Calculated properties

| Formula | Space group | System | Functional | Volume [Å3/atom] |
|---|---|---|---|---|
| Ti4O5 | I4/m, tetragonal | - | HSE06 | 9.9 |
| B2NP | Pmc21, orthorhombic | biaxially strained by -2.4% in the (100) plane | GAM | 8.3 |